First-principles data

When interstitial O in amorphous In-Ga oxide (In:Ga = 1:5) (at a site where it rests at charge 0 as a peroxide ion, with O bonded to Ga at 1.89 Å, In at 2.19 Å, and O bonded to Ga at 1.92 Å, Ga at 1.99 Å, Fermi level at the conduction band minimum, against ½O2) is calculated with HSE (remark: a learned potential made the glass; not checked against measurements, and a related check on crystals missed; a single hole may be bound too weakly; one site in one model; a lower form of another sort isn't counted), the formation energy (charge -1) is 0.09 eV.
When an O vacancy near the interface of monoclinic-phase HfO2(001) on an amorphous SiO2 layer (0.8 Å into the monoclinic HfO2 from interface 2, at a site bonded to 2 Hf, Fermi level at the VBM of monoclinic HfO2, against O2 molecules) is calculated with HSE (remark: one site in one model; not checked against measurements), the formation energy (charge +2) is -1.45 eV, the formation energy (charge +1) is 2.20 eV, the formation energy (charge 0) is 6.40 eV and the formation energy (charge -1) is 11.82 eV.
We ran r²SCAN+rVV10//rev-vdW-DF2 on additional O adatom on Rh(211) already carrying 15.0 O atoms/nm² (1.07 nm² cell) (remark: the same calculation in rev-vdW-DF2 missed its lab check on clean surfaces; the search may have missed a lower arrangement of the layer; the slab's lower magnetic state isn't used) and found that its formation energy (against H2O(g) and H2(g)) is 1.96 eV and its change in adsorption energy from the clean surface (positive if weaker) is 1.85 eV.
When Cu self-adatom on fcc Cu(100) (in a larger cell of 175 sites, ideal cut) is calculated with r²SCAN (remark: not checked against measurements), the formation energy (against the bulk) is 0.69 eV.
We ran HSE on an O vacancy near the interface of amorphous Al2O3 on amorphous In3GaZn2O8 (4.2 Å into the amorphous Al2O3 from interface 2, at a site bonded to 3 Al, Fermi level at the VBM of amorphous In3GaZn2O8, against O2 molecules) (remark: one site in one model; not checked against measurements) and found that its formation energy (charge +1) is 2.90 eV and its formation energy (charge 0) is 6.16 eV.
When the CH3CH2CH2 adsorbate on Mo(321) is calculated with rev-vdW-DF2 (remark: this method missed its lab check), the formation energy (against CH4(g) and H2(g)) is 0.70 eV.
When SiH3SiHSiH3 on the Si-precovered (16.9 atoms nm⁻²), Si-terminated tetragonal MoSi2(112) surface (1.24 nm² cell) is calculated with RPBE//rev-vdW-DF2 (remark: the same calculation in rev-vdW-DF2 missed its lab check on clean surfaces; the surface itself rearranges; the layer rearranges into a lower form than its reference; the layer has a lower arrangement that the search missed), the formation energy (against SiH4(g) and H2(g)) is -0.04 eV and the change in adsorption energy from the clean surface (positive if weaker) is 0.23 eV.
We ran r²SCAN on interstitial fluorine in amorphous indium gallium oxide (In:Ga = 2:1) (at a site where it rests at charge -1 as a fluoride ion, with F bonded to Ga at 2.07 Å, In at 2.24 Å, In at 2.29 Å, Fermi level at the conduction band minimum, against ½F2) (remark: a learned potential made the glass; not checked against measurements; one site in one model) and found that its formation energy (charge -1) is -2.22 eV.
We ran HSE on F on O's site in amorphous In-Ga-Zn oxide (In:Ga:Zn = 2:3:1) (at an O site originally bonded to Ga at 1.84 Å, Ga at 1.85 Å, In at 2.16 Å, Fermi level at the conduction band minimum, against ½F2 and ½O2) (remark: a learned potential made the glass; not checked against measurements; one site in one model; the ion has left its site, so it's more like an interstitial near a neutral vacancy) and found that its formation energy (charge -1) is 1.05 eV.
When the PO adsorbate on Ir(111) is calculated with optB88-vdW//rev-vdW-DF2 (remark: the same calculation in rev-vdW-DF2 missed its lab check), the formation energy (against H2O(g), PH3(g) and H2(g)) is -2.18 eV.
We ran r²SCAN on oxygen vacancy (V_O) close to the interface between amorphous Al2O3 and amorphous InGaZn4O7 (2.2 Å into the amorphous InGaZn4O7 from interface 1, at a site bonded to 4 Zn, Fermi level at the VBM of amorphous InGaZn4O7, against O2 molecules) (remark: one site in one model; a lower structure may be missing; not checked against measurements) and found that its formation energy (charge +2) is 2.10 eV.
We ran HSE on an O-O dimer formed by self-trapped holes (peroxide, defect charge +2) in an amorphous oxide with cation ratio In:Ga:Zn = 4:1:1 (on atoms within a few Å of an O site at the top of the valence band, originally bonded to Zn at 2.01 Å, Zn at 2.02 Å, In at 2.13 Å, In at 2.27 Å, Fermi level at the conduction band minimum, against the perfect film) (remark: a learned potential made the glass; not checked against measurements, and a related check on crystals missed; one site in one model) and found that its formation energy (charge +2) is 2.17 eV.
When the WHBr adsorbate on W(110) is calculated with optB88-vdW//rev-vdW-DF2 (remark: the same calculation in rev-vdW-DF2 missed its lab check), the formation energy (against W(s) and HBr(g)) is -1.75 eV.
When a-In-Ga-Zn-O (In:Ga:Zn = 2:2:1) containing an F_i defect (at a site where it rests at charge -1 as a fluoride ion, with F bonded to In at 2.16 Å, In at 2.19 Å, In at 2.62 Å, Fermi level at the conduction band minimum, against ½F2) is calculated with HSE06 (relaxed in HSE06) (remark: a learned potential made the glass; not checked against measurements; one site in one model), the formation energy (charge -1) is -3.62 eV.
When CH adsorbed on Ru(0001) precovered with 11.8 O per nm² (1.02 nm² cell) is calculated with rev-vdW-DF2 (remark: this method missed its lab check on clean surfaces), the formation energy (against CH4(g) and H2(g)) is 1.16 eV and the change in adsorption energy from the clean surface (positive if weaker) is 0.73 eV.
We ran optB88-vdW//rev-vdW-DF2 on CH3CHCH/NiSi(111) with mixed Ni/Si termination (remark: the same calculation in rev-vdW-DF2 missed its lab check) and found that its formation energy (against CH4(g) and H2(g)) is 1.40 eV.
When adsorbed Al(CH3CH(CH3)O)I on Al3Ti(110) with Al termination is calculated with rev-vdW-DF2 (remark: this method missed its lab check), the formation energy (against Al(s), CH4(g), H2O(g), HI(g) and H2(g)) is -1.66 eV.
When an O vacancy near the interface of amorphous Al2O3 on amorphous InGa3Zn2O8 (2.4 Å into the amorphous InGa3Zn2O8 from interface 1, at a site bonded to 2 Ga + 2 Zn, Fermi level at the VBM of amorphous InGa3Zn2O8, against O2 molecules) is calculated with HISS (remark: one site in one model; includes a wider rearrangement of the stack; not converged with the cell's size; a lower structure may be missing; not checked against measurements), the formation energy (charge +2) is -2.32 eV.
When F on O's site in amorphous In-Ga-Zn oxide (In:Ga:Zn = 1:1:2) (at an O site originally bonded to Ga at 1.80 Å, Ga at 1.88 Å, Zn at 1.96 Å, Fermi level at the conduction band minimum, against ½F2 and ½O2) is calculated with HSE (remark: a learned potential made the glass; not checked against measurements; one site in one model), the formation energy (charge +1) is -0.05 eV and the formation energy (charge -1) is 0.86 eV.
We ran rev-vdW-DF2 on SiCl2SiCl3 on Si-terminated NbSi2(10-12) (remark: this method missed its lab check) and found that its formation energy (against HCl(g), SiH4(g) and H2(g)) is -5.17 eV.
When F on O's site in amorphous InGaZnO4 of low density (5.53 g/cm³) (at an O site originally bonded to Zn at 1.96 Å, In at 2.05 Å, In at 2.07 Å, Fermi level at the conduction band minimum, against ½F2 and ½O2) is calculated with HSE (remark: a learned potential made the glass; not checked against measurements; one site in one model; the ion has left its site, so it's more like an interstitial near a neutral vacancy), the formation energy (charge -1) is -0.67 eV.
We ran RPBE//rev-vdW-DF2 on SiBrCl adsorbed on Si-terminated TaSi2(10-12) (remark: the same calculation in rev-vdW-DF2 missed its lab check) and found that its formation energy (against HCl(g), SiH4(g), HBr(g) and H2(g)) is -1.46 eV.
When a-In-Ga-Zn-O (In:Ga:Zn = 10:1:1) containing an O_i defect (at a site where it rests at charge 0 as a peroxide ion, with O bonded to In at 2.28 Å, In at 2.28 Å, and O bonded to Ga at 1.92 Å, In at 2.23 Å, In at 2.60 Å, Fermi level at the conduction band minimum, against ½O2) is calculated with HSE06 (relaxed in HSE06) (remark: a learned potential made the glass; not checked against measurements, and a related check on crystals missed; one site in one model; includes a lasting rearrangement of the glass), the formation energy (charge -1) is 0.64 eV and the formation energy (charge -2) is -0.26 eV.
When F on O's site in amorphous Ga2O3 (at an O site originally bonded to Ga at 1.90 Å, Ga at 1.90 Å, Ga at 1.98 Å, Fermi level at the conduction band minimum, against ½F2 and ½O2) is calculated with r²SCAN (remark: a learned potential made the glass; not checked against measurements; one site in one model), the formation energy (charge +1) is 0.00 eV and the formation energy (charge -1) is 0.34 eV.
When N on O's site in amorphous In-Zn oxide (In:Zn = 2:1) (at an O site originally bonded to In at 2.09 Å, In at 2.22 Å, In at 2.25 Å, Zn at 2.47 Å, Fermi level at the conduction band minimum, against ½N2 and ½O2) is calculated with HISS (remark: a learned potential made the glass; not checked against measurements, and a related check on crystals missed; one site in one model), the formation energy (charge +1) is 4.08 eV.
We ran DD-PBE0 on a-In-Ga-Zn-O (In:Ga:Zn = 1:3:6) containing an O_i defect (at a site where it rests at charge 0 as a peroxide ion, with O bonded to Ga at 1.95 Å, Zn at 2.00 Å, Zn at 2.23 Å, and O bonded to In at 2.31 Å, In at 2.36 Å, Fermi level at the conduction band minimum, against ½O2) (remark: a learned potential made the glass; not checked against measurements, and a related check on crystals missed; one site in one model) and found that its formation energy (charge 0) is 1.19 eV.
We ran HISS on a single O2 molecule in an interstitial position in amorphous 1:2 In-Ga oxide (mean over sites beside voids, Fermi level at the conduction band minimum, against O2 gas) (remark: a learned potential made the glass; not checked against measurements, and a related check on crystals missed; without dispersion) and found that its formation energy (charge 0) is 1.41 eV, its formation energy (charge -1) is 0.04 eV and its formation energy (charge -2) is -1.02 eV.
When CHNH/HfN(100) with mixed Hf/N termination is calculated with RPBE//rev-vdW-DF2 (remark: the same calculation in rev-vdW-DF2 missed its lab check; the program warned about an electronic state), the formation energy (against CH4(g), NH3(g) and H2(g)) is 1.51 eV.
We ran RPBE//rev-vdW-DF2 on CH3NCH on Si-terminated Mo5Si3(110) (remark: the same calculation in rev-vdW-DF2 missed its lab check) and found that its formation energy (against CH4(g), NH3(g) and H2(g)) is 2.69 eV.
We ran r²SCAN+rVV10//rev-vdW-DF2 on TiI2 adsorbed on Al-terminated γ-TiAl(110) (remark: the same calculation in rev-vdW-DF2 missed its lab check; the energy of spin polarization is rev-vdW-DF2's; the slab's lower magnetic state isn't used) and found that its formation energy (against Ti(s), HI(g) and H2(g)) is -4.08 eV.
When CH3CH2CHCH adsorbed on Si-terminated PtSi(011) (axes b < a < c) is calculated with rev-vdW-DF2 (remark: this method missed its lab check), the formation energy (against CH4(g) and H2(g)) is 2.59 eV.
We ran RPBE//rev-vdW-DF2 on SiCH3 adsorbed on CsCl-type RuSi(110) with Ru/Si termination (remark: the same calculation in rev-vdW-DF2 missed its lab check) and found that its formation energy (against CH4(g), SiH4(g) and H2(g)) is 0.09 eV.